Crystal & Symmetry & Case & Functional & Remark & Result \\
\hline
gaseous Zr(MeCp)Me⁻ & - & quartet, anion of: methyl(methylcyclopentadienyl)zirconium & B2GP-PLYP-D3(BJ)//ωB97X-D3(BJ) & a ground state's spin is unsure & E$_{elec}$(S = 1/2) − E$_{elec}$(S = 3/2) 0.05 eV \\
gas-phase reaction ZnCl$_{2}$ + CH$_{3}$OH → Zn(CH$_{3}$O)Cl + HCl & - & - & collision-limit rate theory on PBE0-D3(BJ)//ωB97X-D3(BJ) & the same calculation in ωB97M-V missed its lab check on rates; no saddle was found, and the real rate may be far lower & upper bound on log10(k$_{∞}$/cm³ molecule⁻¹ s⁻¹) at 100 °C -22.7; upper bound on log10(k$_{∞}$/cm³ molecule⁻¹ s⁻¹) at 200 °C -19.8; upper bound on log10(k$_{∞}$/cm³ molecule⁻¹ s⁻¹) at 300 °C -17.9; upper bound on log10(k$_{∞}$/cm³ molecule⁻¹ s⁻¹) at 400 °C -16.6 \\
OH-terminated amorphous SiO$_{2}$ (4.1 OH nm⁻²) & - & tetrakis(dimethylamido)hafnium adsorbed on a full inhibitor layer of 1,3-dimethylimidazol-2-ylidene (bound by IMe + H* → C5H9N2*; 0.7 per nm²), 1.45 nm² supercell & ωB97M-V//r2SCAN+rVV10 & not checked against measurements; includes a rearrangement of the surface; one patch of a glass that a learned potential made; the slab has a lower form & ΔE$_{ads}$ for the molecularly adsorbed state (negative = stable) -1.47 eV \\
a-Zn$_{2}$SiO$_{4}$ & - & reaction Si-O + H2O → Si-OH + H-O of one molecule with one Si-O bond, for the bond with the lowest-lying transition state identified & r2SCAN+rVV10 & barely checked against measurements; a learned potential made the glass; probably about 0.2 eV too low, to judge by coupled cluster on molecules; the search is unsure in glasses with a metal; the molecule may have easier ways to react; includes the molecule's move from another atom, where it may react more easily & barrier height from the molecule's lowest-energy configuration adjacent to the bond 0.78 eV \\
gas-phase electron-impact dissociative ionization e + ZrF$_{2}$Cl$_{2}$ → ZrFCl$_{2}$⁺ + F + 2e & - & - & r2SCAN-D4//ωB97X-D3(BJ) & not checked against measurements & thermochemical threshold E$_{th}$(0 K) 14.40 eV \\
B$_{2}$H$_{6}$/Si$_{0.5}$Ge$_{0.5}$(100)-p(2×2), bare surface, buckled dimers & - & molecularly adsorbed at 0.82 per nm² & RPBE-D3//r2SCAN+rVV10 & the same calculation in r2SCAN+rVV10 missed its lab check; one random arrangement of the alloy & E$_{ads}$ (negative for stable adsorption) -0.26 eV \\
the reaction NH3* + F* → NH2* + HF* on Mo(110) precovered with 10.7 F per nm² & - & 1.12 nm² cell & harmonic transition-state theory on RPBE//rev-vdW-DF2 & the layer rearranges into a higher form than its reference, and a lower one may exist; the layer has a lower arrangement that the search missed & log10 of the forward rate constant in s⁻¹ at 200 °C, per site at unit coverages 0.4; log10 of the forward rate constant in s⁻¹ at 300 °C, per site at unit coverages 2.5; log10 of the forward rate constant in s⁻¹ at 400 °C, per site at unit coverages 4.0 \\
amorphous Ga-Zn-O with Ga:Zn = 1:1 & - & Ga atom (neighbours O at 1.83, 1.84, 1.85 and 1.87 Å; nearest metal Ga at 3.06 Å; 4.98 Å from the defect) at an O vacancy holding one H (charge 0; as H on metal; the missing O was bonded to 2 Ga and 1 Zn; nearest metals Zn at 1.8 Å, Ga at 1.9 Å, Ga at 2.1 Å, Zn at 3.4 Å and Ga at 3.5 Å) & HSE06 on r2SCAN geometries & not checked against measurements; a learned potential made the glass; this method's Ga and In couplings were 30 to 70% too small in two measured radicals; the isotropic part lacks core polarization; this form is never the stable one in HSE06 & isotropic average Tr(A)/3 of the ⁶⁹Ga hyperfine tensor 59.2 MHz; ⁶⁹Ga hyperfine tensor principal component with the smallest absolute value 56.7 MHz; ⁶⁹Ga hyperfine principal value (intermediate in magnitude) 57.1 MHz; largest-magnitude principal value of the ⁶⁹Ga hyperfine tensor 63.8 MHz \\
N vacancy with added O near the interface of Al2O3 on GaN(0001) & - & Al$_{2}$O$_{3}$/GaN interface 1, gallium-polar (0001) orientation of the GaN, 1.5 Å into the GaN & hybrid DFT (HSE06) & one site in one model & M$_{tot}$ (spin) for charge state 0 1 μ_B; d(O–Ga), shortest bond of the O atom, q = 0 1.901 Å; IAO atomic charge of O for the defect in charge state 0 -0.73 e; max. Hirshfeld spin per atom (Ga, q = 0) 0.31 μ_B \\
moly disilicide & I4/mmm, no. 139 & vacancy-assisted sodium migration, occupying the Si lattice site, associated with a missing Si atom & PBEsol on r2SCAN geometries & the same calculation in r2SCAN missed its lab check; may not be converged with the cell's size & extrinsic diffusion activation energy (fixed vacancy concentration) 1.02 eV \\
dissociative electron attachment to gas-phase SnCl$_{3}$(O$_{2}$CH) producing SnCl$_{3}$⁻ and O$_{2}$CH & - & - & PBE0-D3(BJ)//ωB97X-D3(BJ) & not checked against measurements & thermochemical threshold E$_{th}$(0 K) -0.61 eV \\
OH-terminated amorphous TiO$_{2}$ (4.1 OH nm⁻²) & - & reaction MoCl5 → MoCl4* + Cl* at a full inhibitor layer of bis(dimethylamino)dimethylsilane (bound by SiMe2(NMe2)2 + H* → SiC4H12N* + C2H7N; 2.0 per nm²), less one molecule per cell,, 1.46 nm² supercell & HSE06-D3(BJ)//r2SCAN+rVV10 & not checked against measurements; a product has no bond to the surface, and might desorb; one patch of a glass that a learned potential made & reaction energy from the separated reactants to the adsorbed products -2.13 eV \\
the gas-phase reaction Ge(OtBu)4 + H2S → Ge(OtBu)3(SH) + tBuOH & - & - & ωB97M(2)//PBE0-D3(BJ) & not checked against measurements & reaction enthalpy at 298 K 7.6 kJ mol⁻¹ \\
AlFI$_{3}$ adsorbed on the Al/Ir termination of IrAl(110) & - & - & rev-vdW-DF2 & a bond is so stretched that an adsorbate may be little more than its pieces; some starts fell apart, so it may be short-lived & sum of net atomic Bader charges over the adsorbate 0.03 e; ΔΦ$_{ads}$ at an area of 1.02 nm² per adsorbate -0.22 eV; highest harmonic wavenumber of the adsorbate 548 1/cm \\
gaseous AsF2Br⁻ & - & doublet, anion of: bromodifluoroarsine & ωB97X-D3(BJ) & - & highest F Hirshfeld spin population 0.07; net Hirshfeld spin population at the Br site 0.04 \\
N/Ti-terminated TiN(100) with an adlayer of Br atoms & - & surface cell area 1.07 nm² & rev-vdW-DF2 & not checked against measurements & integral formation energy per adsorbate at 7.5 nm⁻², referred to gaseous Br$_{2}$ -1.78 eV; integral formation energy per adsorbate at 8.4 nm⁻², referred to gaseous Br$_{2}$ -1.67 eV; integral formation energy per adsorbate at 9.3 nm⁻², referred to gaseous Br$_{2}$ -1.49 eV; integral formation energy per adsorbate at 11.2 nm⁻², referred to gaseous Br$_{2}$ -1.22 eV \\
Al$_{8}$Cu$_{4}$Lu & I4/mmm, no. 139 & cell and coordinates from the r²SCAN meta-GGA & PBEsol + Boltzmann transport with a constant relaxation time & the same calculation in r2SCAN missed its lab check on Hall coefficients for a constant mean free path; a component's sign depends on the scattering that is assumed & ordinary Hall coefficient for B ∥ a and ω$_{cτ}$ ≪ 1 at 295 K (R$_{H}$ < 0 for electrons) 4.76 ×10⁻¹⁰ m³/C; ordinary part of the weak-field Hall coefficient at 295 K for H//c (R$_{H}$ < 0 if electron-like) 2.78 ×10⁻¹⁰ m³/C; ordinary R$_{H}$ at 295 K (low-field limit, directional average, negative if electron-like) 4.10 ×10⁻¹⁰ m³/C \\
reaction SiClN(CH3)2* → N(CH3)2* + SiCl* on C54-TiSi2(111) & - & - & non-spin-polarized r2SCAN+rVV10//rev-vdW-DF2 in VASP & the same calculation in rev-vdW-DF2 missed its lab check; these minima needn't be the lowest & forward barrier height from the neighboring reactant-side minimum to the saddle point 0.002 eV; activation energy for the back reaction from the local minimum just after the saddle point 0.726 eV \\
diamond cubic elemental silicon & - & arsenic interstitial defect, ground-state configuration in each charge state & hybrid DFT (HSE06) & - & ε(0/-1) − E$_{VBM}$ at ΔV/V = -1.5% (hydrostatic) 0.767 eV; ε(0/-1) − E$_{VBM}$ at ΔV/V = +1.5% (hydrostatic) 0.792 eV; ε(0/-1) − E$_{VBM}$ at +2% (001) biaxial strain, lowest-energy orientation 0.624 eV; defect level E(0/-1) − E$_{v}$ in the most stable orientation, uniaxially stressed along [110] to -1% strain 0.705 eV; defect level E(0/-1) − E$_{v}$ in the most stable orientation, uniaxially stressed along [110] to +1% strain 0.757 eV \\
a-InGaZnO (In:Ga:Zn = 1:3:2) & - & Ga atom (bonded to 4 O; 3.59 Å from the defect) at interstitial H (charge +1; as a hydroxyl; nearest metals Zn at 2.2 Å, Zn at 2.4 Å, Ga at 2.4 Å, Zn at 2.5 Å and Zn at 2.5 Å) & LAK on r2SCAN geometries & such values missed their lab check; a learned potential made the glass & ⁷¹Ga QCC (C_Q) -13.3 MHz \\
HF-mediated splitting of the In–O bond in the In(OH)$_{2}$(H$_{2}$O)-OSi(OH)$_{3}$ cluster model of indium silicate in aqueous media & - & 3 additional explicit waters, etchant concentration 1 mol/L, via initial coordination of the entering group to the metal & B3LYP-D4/C-PCM & this method missed its lab check; the metal has fewer neighbors than in many solids, so may react far more easily than its film; the metal may hold too few waters; ωB97M-V's barriers on metals are below measured ones; forms with a further bridge, which can be much lower, were left out & free-energy increase ΔG at 25 °C between the two states identified by ωB97M-V as setting the barrier 29.3 kJ mol⁻¹ \\
gas-phase DEA reaction MoF$_{5}$(SH) + e⁻ → MoF$_{4}$(SH) + F⁻ & - & - & PBE0-D3(BJ)//ωB97X-D3(BJ) & not checked against measurements & thermochemical threshold E$_{th}$(0 K) -0.29 eV \\
single In atom on freestanding 1H-TaS$_{2}$ monolayer with one S vacancy in the top S layer & - & at the saddle point for penetration through the sheet & rev-vdW-DF2 & - & signed height from the midplane of the layer, positive above -1.12 Å; Bader effective charge of In, positive for electron loss 0.87 e; Hirshfeld spin population of In, N↑ − N↓ 0.00 μ_B; total magnetisation 0 μ_B; shortest In-S distance 2.36 Å; shortest In-Ta distance 2.89 Å \\
OH-terminated amorphous HfO$_{2}$ (6.7 OH nm⁻²) & - & reaction O-H* + Hf(MeCp)2Me(OMe) → O-Hf(MeCp)2Me* + MeOH (Hf(MeCp)2Me(OMe) = methoxo(methyl)bis(methylcyclopentadienyl)hafnium) at a full inhibitor layer of trimethoxy(propyl)silane (bound by Si(nPr)(OMe)3 + H* → SiC5H13O2* + CH4O; 2.5 per nm²), less one molecule per cell,, 1.19 nm² supercell & optB88-vdW//r2SCAN+rVV10 & not checked against measurements; one patch of a glass that a learned potential made; the separated products may be too high & energy of the separated products relative to the separated reactants 0.74 eV \\
(2×2)-O/Ru(0001) (0.25 ML, hcp hollow) & - & C atom (bonded to 2 H and 2 C; one of 2 alike) of intact adsorbed Ru(EtCp)2, coverage 0.99 × 10¹⁴ cm⁻² & r2SCAN ΔSCF on r2SCAN+rVV10 geometries & not checked against measurements & core-level C 1s binding-energy shift (relative to C bonded to 2 H and 2 C in gaseous Ru(EtCp)2, after adding the adsorbate-free surface's work function) -0.32 eV; initial-state part of the C 1s shift (relative to C bonded to 2 H and 2 C in gaseous Ru(EtCp)2, after adding the adsorbate-free surface's work function) 1.14 eV; final-state (screening) part of the C 1s shift (relative to C bonded to 2 H and 2 C in gaseous Ru(EtCp)2, after adding the adsorbate-free surface's work function) -1.46 eV \\
(110)-oriented SrTiO$_{3}$/CaHfO$_{3}$ perovskite superlattice & - & 1 and 1 cation planes in turn, stress-free, space group Ccc2, pseudocubic axes a ≤ b, single domain at 0 K and fixed strain & DFT (LDA) & the same calculation in r2SCAN+rVV10 missed its lab check; the cell is polar, so this may be a frozen ferroelectric's response; omits the quantum motion that keeps real SrTiO3 non-polar & effective dielectric permittivity across the layers for a field swing of ±1 MV/cm 44.2; out-of-plane ΔP at E = 1 MV/cm 3.82 μC/cm2; energy storage density at 1 MV/cm perpendicular to the layers 1.90 J/cm³ \\
reaction CH$_{2}$SH(g) + e⁻ → HSCH⁺(g) + H⁻(g) + e⁻ & - & parent molecule: sulfanylmethyl radical & ωB97M-V//ωB97X-D3(BJ) & not checked against measurements & thermochemical threshold E$_{th}$(0 K) 11.61 eV \\
single NbOBr$_{2}$ sheet adopting the NbOI$_{2}$ crystal structure & - & strain: +1% biaxial, structure: nonpolar, lattice: as in the polar phase & r2SCAN+rVV10 & not checked against measurements & energy difference ΔE (this structure minus the polar one) 75.46 meV per 8-atom cell \\
monolayer H-WTe2 on a polar monolayer of α-In2Se3 & - & 2×2 on √3×√3 cells, rotated by 30°, the polar layer strained to fit, the polar layer's dipole towards H-WTe2, which lies on its fourfold side & r2SCAN+rVV10 & not checked against measurements & valence band maximum relative to the vacuum above (at K in the supercell's folded zone) -4.884 eV; layer 1 contribution to the VBM (layers counted from the bottom) 0.00 %; layer 2 contribution to the VBM (layers counted from the bottom) 100 %; conduction band minimum at the supercell Γ point relative to the vacuum level above -4.146 eV; wavefunction weight on layer 1 from the bottom at the conduction band edge E$_{c}$ 90 %; wavefunction weight on layer 2 from the bottom at the conduction band edge E$_{c}$ 10 % \\
CH3F adsorbed on Ir(111), with a quarter layer of O in fcc hollows (2×2) & - & coverage 0.98 per nm², intact & rev-vdW-DF2 & not checked against measurements & E$_{ads}$ (negative for stable adsorption) -0.34 eV \\
NbRh3 & P63/mmc & - & r2SCAN + Boltzmann transport with electron-phonon scattering & this method missed its lab check on Hall coefficients for a constant mean free path & ordinary Hall coefficient for B ∥ a and ω$_{cτ}$ ≪ 1 at 295 K (R$_{H}$ < 0 for electrons) 2.94 ×10⁻¹⁰ m³/C; ordinary part of the weak-field Hall coefficient at 295 K for H//c (R$_{H}$ < 0 if electron-like) 5.79 ×10⁻¹⁰ m³/C; ordinary R$_{H}$ at 295 K (low-field limit, directional average, negative if electron-like) 3.89 ×10⁻¹⁰ m³/C; phonon-limited μ$_{H}$ at 295 K (from directional averages) 36 cm²/Vs \\
trimolybdenum silicide & Pm-3n, no. 223 & oxygen trapped by the molybdenum vacancy, oxygen with 1 Si and 2 Mo in its coordination shell & DFT (r2SCAN) & rough, from a coarse k-mesh & relaxation volume -1.9 Å3 \\